DFT results

the surface reaction cyclo[CCH2CHCHCCHCHCH](ads) → cyclo[CCHCHCHCCHCHCH](ads) + H(ads) on Rh(100) was studied in r²SCAN+rVV10//rev-vdW-DF2 (remark: the same calculation in rev-vdW-DF2 missed its lab check), where its Ea from the adsorbed reactant equals 0.50 eV. the reaction Ir(EtCp)(cod)* → Ir(cyclo[CCH2CH2CHCHCH2CH2CH])(EtCp)* + H* on Ir(211) precovered with 7.7 NH per nm² (1.82 nm² cell, cod: 1,5-cyclooctadiene) was studied in r²SCAN+rVV10//rev-vdW-DF2 (remark: the same calculation in rev-vdW-DF2 missed its lab check on clean surfaces' barriers; an adsorbed state may be short-lived), where its Ea from the adsorbed reactant equals 0.87 eV.